Calculated properties

We ran LDA on Si [Ia-3] (+2% biaxial strain in the (001) plane) and found that its energy relative to the unstrained cell is 8.087 meV/atom and its mean in-plane stress, positive in tension is 3.672 GPa. We ran PBE on orthorhombic ordered RuBr₁.₅I₁.₅ [Amm2] (+0.8% biaxial strain in the (100) plane) and found that its density of states within about 0.2 eV of the Fermi level is 0.782 states/eV per atom.